First-principles data

Calculations on Cs2NaInI6 (Fm-3m, No. 225) with r2SCAN+rVV10 yield a formation energy of -1.26 eV per atom. With r²SCAN, we obtain for Pr8CoGa3 (P63mc, No. 186) a mean Bader charge (Pr) of 0.94 e, a mean Bader charge (Co) of -1.98 e and a mean Bader charge (Ga) of -1.86 e. With r2SCAN+rVV10, we obtain for C18H32N8O2 (P-1) an elastic constant (C24) of -2.0 GPa, an elastic constant (C25) of -2.4 GPa, an elastic constant (C26) of -2.5 GPa, an elastic constant (C34) of 3.3 GPa, an elastic constant (C35) of 9.5 GPa and an elastic constant (C36) of -0.2 GPa. Calculations on BaAu2SnSi (P4/nmm, No. 129) with r²SCAN yield a states at Fermi level with spin-orbit coupling of 0.40 per eV per atom. With r2SCAN+rVV10 shifted to the HSE06 gap, we obtain for Sb2S3 (antimony trisulfide) (C2/m, No. 12) a refractive index at 589 nm (at 28° from c) of 3.19, a refractive index at 589 nm (at 36° from a) of 3.96 and a refractive index at 589 nm (along b) of 4.15. In experiments on Sb2S3 (amorphous), the refractive index is 2.943 (at 800 nm, ellipsometry). Calculations on TiTaO4 (Pc, No. 7) with r2SCAN+U shifted to the HSE06 gap yield a refractive index at 589 nm (along b) of 2.28, a refractive index at 589 nm (at 30° from a) of 2.36 and a refractive index at 589 nm (at 30° from c) of 2.40. Calculations on LaIr2Al2 (P4/nmm, No. 129) with r²SCAN yield an electrons per atom (filled shells, La 5d) of 2.0, a band centre from the Fermi level (filled shells, La 5d) of -3.00 eV, an electrons per atom (filled shells, La 4f) of 0.2, a band centre from the Fermi level (filled shells, La 4f) of -2.18 eV, an electrons per atom (filled shells, Ir 5d) of 8.2 and a band centre from the Fermi level (filled shells, Ir 5d) of -2.80 eV. Calculations on IrTeI (P21/m) with r2SCAN+rVV10 yield a field gradient Vzz (Te) of -19.1 ×10²¹ V/m², a field gradient's asymmetry (Te) of 0.29, a field gradient Vzz (I) of 14.7 ×10²¹ V/m², a field gradient's asymmetry (I) of 0.79, a quadrupole coupling size (I) of 245 MHz and a highest NQR line (I) of 67.1 MHz. Calculations on LuCuAs2 (P4/nmm, No. 129) with r²SCAN yield a mean Bader basin volume (Lu) of 14.2 Å³, a mean Bader basin volume (Cu) of 12.7 Å³ and a mean Bader basin volume (As) of 22.3 Å³. With r²SCAN, we obtain for Mg2PdZn3 (R-3m, No. 166) a mean Bader basin volume (Mg) of 6.5 Å³, a mean Bader basin volume (Pd) of 26.4 Å³ and a mean Bader basin volume (Zn) of 18.7 Å³. With r²SCAN, we obtain for CoRh5Zn4 (P4/mmm) a shear modulus of 84.6 GPa, a Young's modulus of 223 GPa, a Poisson ratio of 0.32, a density of 10.5 g/cm³, a hydrostatic bulk modulus of 201 GPa and a universal anisotropy index of 0.82. Calculations on low-temperature Ag7PS6 argyrodite with r2SCAN shifted to the HSE06 gap yield a refractive index at long wavelengths of 2.63, an electronic permittivity of 6.91, a refractive index at 589 nm of 2.93, an onset of direct absorption at 1 per μm of 2.00 eV, a calculated onset above band gap of 0.03 eV and an onset of direct absorption at 10 per μm of 3.01 eV. With r²SCAN, we obtain for BaSrCu2O4 (Amm2) a formation energy of -1.88 eV per atom. Calculations on La6Zn5Si (Cmmm, No. 65) with r²SCAN yield a volume of 26.3 Å³ per atom. Calculations on CoPS (cobalt phosphosulfide) (Pca21, No. 29) with r²SCAN yield a bulk over shear modulus of 1.15, a longitudinal sound speed of 8.17 km/s, a transverse sound speed of 5.19 km/s, a mean sound speed of 5.70 km/s, a Debye temperature of 719 K and a minimum lattice thermal conductivity of 1.9 W/(m K). With r²SCAN, we obtain for ScHfGa4 (Immm, No. 71) a field gradient Vzz (Sc) of -2.82 ×10²¹ V/m², a field gradient's asymmetry (Sc) of 0.45, a quadrupole coupling size (Sc) of 15.0 MHz, a highest NQR line (Sc) of 3.14 MHz, a field gradient Vzz (Hf) of -13.4 ×10²¹ V/m² and a field gradient's asymmetry (Hf) of 0.42. Calculations on LiCe2AgO2Te2 (P-4m2) with HSE06 yield a calculated band gap of 2.55 eV. With r²SCAN, we obtain for MoInSn (Fddd, No. 70) a mean Bader basin volume (Mo) of 18.0 Å³, a mean Bader basin volume (In) of 21.8 Å³ and a mean Bader basin volume (Sn) of 23.9 Å³. Calculations on CaCu5-type lanthanum pentanickel with r²SCAN yield a field gradient Vzz (La) of 6.95 ×10²¹ V/m², a field gradient's asymmetry (La) of 0.00, a quadrupole coupling size (La) of 34.6 MHz and a highest NQR line (La) of 7.42 MHz. Calculations on Eu3Pd2 (R-3, No. 148) with r²SCAN yield a mean Bader charge (Eu) of 1.04 e and a mean Bader charge (Pd) of -1.56 e. Calculations on V6AlGe (Pm-3, No. 200) with r²SCAN yield a states at the Fermi level per eV per atom of its element (V 3d) of 1.28, a states at the Fermi level per eV per atom of its element (Al 3p) of 0.23, a states at the Fermi level per eV per atom of its element (Ge 4s) of 0.019 and a states at the Fermi level per eV per atom of its element (Ge 4p) of 0.17. With r2SCAN+rVV10, we obtain for orthorhombic silicon diarsenide (Pbam, No. 55) a shear modulus of 17.6 GPa, a Young's modulus of 43.3 GPa, a Poisson ratio of 0.23, a density of 4.23 g/cm³, a hydrostatic bulk modulus of 20.6 GPa and a universal anisotropy index of 4.2. Experiment gives it a density of 4.3 g/cm³. With HSE06, we obtain for C15H9BrN2O (P-1, No. 2) a calculated band gap of 2.94 eV. With r²SCAN, we obtain for Sr2Ag3AuAl4 (P-4m2, No. 115) a states at the Fermi level per eV per atom of its element (Sr 4d) of 0.56, a states at the Fermi level per eV per atom of its element (Ag 4d) of 0.063, a states at the Fermi level per eV per atom of its element (Au 5d) of 0.097 and a states at the Fermi level per eV per atom of its element (Al 3p) of 0.59.